Calculated properties

crystal; case; functional; remark; result
fluorinated wurtzite ZnO(101̄0) (F coverage 11.9 nm⁻²); "surface Zn atom (bonded to 2 O and 2 F, and to O of the adsorbate; 2.6 Å below the adsorbate-free surface's top heavy atom) beside intact adsorbed acetic acid, adsorbate coverage of 0.75 per nm²"; r2SCAN ΔSCF on r2SCAN+rVV10 geometries; "its lab check passed, but had no case like this; the surface is metastable, as it has a lower form"; "core-level Zn 2p3/2 binding-energy shift (relative to the substrate's own line) 0.47 eV; initial-state part of the Zn 2p3/2 shift (relative to the substrate's own line) -0.02 eV; final-state (screening) part of the Zn 2p3/2 shift (relative to the substrate's own line) 0.49 eV"
gaseous Mo(cod)(CO)2; name: dicarbonyl(1,5-cyclooctadiene)molybdenum; G0W0@ωB97X-D3(BJ)//ωB97X-D3(BJ); not checked against measurements; "binding energy of occupied level 25 (counted from the highest, with levels of like energy grouped) 26.0 eV; binding energy of occupied level 26 (counted from the highest, with levels of like energy grouped) 33.0 eV"